{"compound": "ZrTiSi2O8", "space_group": "P3", "method": "PBE", "average ε_∞": 2.606, "n_avg (long-wavelength limit, mean over directions)": 1.614, "optical anisotropy Δn (n_e − n_o)": 0.008}
{"compound": "CsSi", "space_group": "Cmcm", "system": "neutral N interstitial, 36-atom cell, Cs-rich", "method": "PET-OMat-S (machine-learned potential)", "formation energy E_f [eV]": -0.4}
{"compound": "ordered Hf0.5Ti0.5S2", "space_group": "Pc", "system": "(010) facet, d_slab = 11.9 Å", "method": "PBEsol", "electron affinity (EA) [eV]": 5.4}
{"compound": "TiTaAl2", "space_group": "C2/m", "system": "neutral Ti vacancy (next to 8 Al, 2 Ta and 2 Ti), 36-atom cell", "method": "r2SCAN", "density of states within about 0.4 eV of the Fermi energy [states/eV per atom]": 0.584}